Computed values

| compound | space group | case | theory | remark | formation energy with Fermi level at valence band top (charge +1) [eV] | formation energy with Fermi level at valence band top (charge 0) [eV] | formation energy with Fermi level at valence band top (charge -1) [eV] | formation energy with Fermi level in mid gap [eV] |
|---|---|---|---|---|---|---|---|---|
| zinc-blende AlAs | F$\bar{4}$3m, no. 216 | Ag$_{\mathrm{i}}$, optimal growth conditions for doping, Ag at 0 eV on a chemical-potential scale where the pure element is 0 | r2SCAN with HSE06 band edges | a lower state may be missing; not checked against measurements | 0.89 | 2.80 | 5.00 | 1.93 |